Calculated properties

Calculations on the point defect Bi_Te in trigonal S4 Se1 Te1 Zn6 [P3m1] (1 of 4 replaced) with DFT-PBEsol yield a substitution energy of 1.4 eV.

With MACE-MPA-0+D3(BJ) (machine-learned potential), we obtain for the neutral point defect Va_As in tetragonal As1 Be1 Li1 [P4/nmm] (48-atom supercell, referenced to the pure elements) a formation energy of 2.9 eV.

Calculations on orthorhombic Ge1 O4 Si1 [C2221] with HSE06@PBE yield a computed band gap of 6.1 eV.

Calculations on the neutral point defect C_i in trigonal Mo1 N2 Ta1 [P-3m1] (36-atom supercell, referenced to the pure elements) with DFT-PBE yield a formation energy of 4.1 eV.

Calculations on PbSbAsO6 [P312] with SevenNet-0 (machine-learned potential) yield a formation energy of -1.4 eV/atom.

With PBE+D3(BJ), we obtain for orthorhombic S3 Se1 Sn2 [Pmc21] a lattice constant a of 3.709 Å, a lattice constant b of 6.417 Å, a lattice constant c of 11.81 Å, a density of 4.873 g/cm³, a mean distance to the nearest neighbour of 2.606 Å and a mean distance from Se to its 3 nearest neighbours of 2.695 Å.

Calculations on a (010) slab of orthorhombic Ge1 Si1 W1 [Pmmn] (8.0 Å thick film) with DFT-r2SCAN yield a computed band gap of 0.0 eV.

With vdW-DF-cx, we obtain for the point defect Cr_W in hexagonal S4 V1 W1 [P-6m2] (1 of 4 replaced) (remark: doubtful: it includes the strain energy of another functional's geometry) a substitution energy of 0.6 eV.